When CsRbNiH4 in I-4m2 (on the lattice of CsRbPdH4) is calculated with r2SCAN meta-GGA, the calculated band gap is 1.36 eV. We ran DFT (PBEsol) on AuNiPd6 in P4/mmm, tetragonal (spins ferromagnetic) (remark: doubtful) and found that its total magnetic moment per atom is 0.19 μB per atom. We ran r2SCAN meta-GGA on Ru3Nb2 in I4/mmm, tetragonal and found that its mass per unit volume is 10.37 g/cm³, its average nearest-neighbour interatomic distance is 2.629 Å, its unit cell dimension a is 3.181 Å, its lattice parameter c is 15.47 Å and its average distance from the Nb site to its 8 nearest neighbors is 2.688 Å. When FeCaSrRaO6 in F-43m, cubic is calculated with SCAN (remark: doubtful: it includes the strain energy of another functional's geometry), the formation enthalpy is -2.41 eV atom⁻¹. When CdI2-type NiO2 is calculated with vdW-DF3-opt1, the calculated band gap is 0.68 eV. We ran DFT (PBEsol) on CrNb3 in P63/mmc, hexagonal and found that its formation enthalpy is 0.15 eV atom⁻¹. We ran r2SCAN meta-GGA on SnGeSi4C4 in Cm, monoclinic (at 6 GPa) and found that its calculated band gap is 0.00 eV. We ran MACE-MPA-0 (machine-learned potential) on GaSeO in P1, triclinic (remark: doubtful) and found that its formation enthalpy is -1.15 eV atom⁻¹. We ran DFT (PBEsol) on MgAgZn2Te4 in Ama2 (on the lattice of MgAgZn2Se4) and found that its bulk elastic modulus is 68 GPa. We ran PBEsol+DMFT on Ni4SrO8 in R-3m, rhombohedral and found that its largest paramagnetic-state d-shell local moment at long times is 1.747 μ_B and its max. instantaneous d moment is 1.822 μ_B. We ran r2SCAN meta-GGA on MgSrSb in I4/mmm, tetragonal and found that its average volume per atom is 29.7 Å^3/atom. When SnAl7Ba2 in P-4m2, tetragonal is calculated with PET-OMat-S (machine-learned potential), the bulk elastic modulus is 49 GPa.